Crystal & Case & Theory & Remark & Result \\
\hline
a free-standing (110) film of 7 cation layers cut from tetragonal (P42/nmc) Hf0.5Zr0.5O2 & indexed on a 3.6 × 3.6 × 5.2 Å cell, Hf and Zr in alternate planes, bare & one-shot HSE06 on r2SCAN+rVV10 orbitals and geometries & not checked against measurements; the film left that phase as it relaxed, and what it became depends on the search; the k-mesh can miss a band edge & ionisation energy (face with the higher vacuum level) 8.23 eV; ionisation energy (face with the lower vacuum level) 8.13 eV; electron affinity (face with the higher vacuum level) 2.91 eV; electron affinity (face with the lower vacuum level) 2.80 eV; theoretical band gap (counting any surface states) 5.32 eV \\
a free-standing (001) film of 7 cation layers cut from monoclinic (P21/c) HfO2 & bare & one-shot HSE06 on r2SCAN+rVV10 orbitals and geometries & not checked against measurements; the k-mesh can miss a band edge & ionisation energy (mean of both faces) 8.16 eV; electron affinity (mean of both faces) 2.77 eV; theoretical band gap (counting any surface states) 5.38 eV \\
freestanding ZrO2 membrane with (011) faces and 8 cation layers, derived from the polar oIII polymorph (Pca2_1) & polar axis c, with 3 H2O taken up on each face per 38 Å² cell & one-shot HSE06 on r2SCAN+rVV10 orbitals and geometries & this method missed its lab check; sensitive to the arrangement of H; the k-mesh can miss a band edge & ionisation energy (from the bulk band edge, polarization's positive face) 6.41 eV; ionisation energy (from the bulk band edge, polarization's negative face) 8.47 eV \\